Computed values

formula  space group  case  method  distance from the Ir atom to its nearest neighbour, O (charge +4) [Å]  displacement of the Ir atom from the lattice site (charge +4) [Å]  distance from the Ir atom to its nearest neighbour, O (charge +3) [Å]  displacement of the Ir atom from the lattice site (charge +3) [Å]  distance from the Ir atom to its nearest neighbour, O (charge +2) [Å]  displacement of the Ir atom from the lattice site (charge +2) [Å]
B-Ta2O5  C2/c  Ir on Ta's site  HSE06 hybrid DFT  1.79  0.21  1.77  0.17  1.78  0.14